AM05 gives Zr6WPt (I4/mmm, no. 139) (-2.4% strain applied along the [110] axis) a theoretical energy gap of 0.00 eV.

DFT (PBEsol) gives Cs2SrCaBr6 (Fm-3m, no. 225) a theoretical minimum direct energy gap of 4.257 eV.